Calculated properties

TaSbO₅ (P2₁/c) by HSE06 → average volume per atom 12 Å³ per atom
rhodium iridium arsenide Rh₅IrAs₃ (Amm2) by r2SCAN → average volume per atom 15 Å³ per atom
ordered ZnSe₀.₈₇₅S₀.₁₂₅ (F4̄3m) by r2SCAN → average volume per atom 22 Å³ per atom
potassium strontium copper phosphide KSr₉Cu₉P₉ (R3m) by r²SCAN+rVV10 → average volume per atom 22 Å³ per atom
silver vanadium selenide Ag₃VSe₄ (P4̄3m) by r2SCAN → average volume per atom 29 Å³ per atom
Ca3Sc4O9 (C2/m) by HSE06 → average volume per atom 12 Å³ per atom
Th₄AgHg intermetallic (I422) by r²SCAN+rVV10 → average volume per atom 28 Å³ per atom
AcI3 (P-6) by r²SCAN+rVV10 → average volume per atom 47 Å³ per atom